First-principles data

At the LC-ωPBE-D3(BJ)/SMD//B3LYP-D4 with no outer waters and a literature proton hydration energy level, the aqueous equilibrium [Zn(C3H2O4)(H2O)4] ⇌ [Zn(C3H2O4)(OH)(H2O)3]⁻ + H⁺ (ligand, in any protonation state: malonate) (remark: the same calculation in ωB97M-V/SMD missed its lab check; the method's mean absolute error on like measurements is 4.1 log units) shows a pKa at 25 °C of 14.3.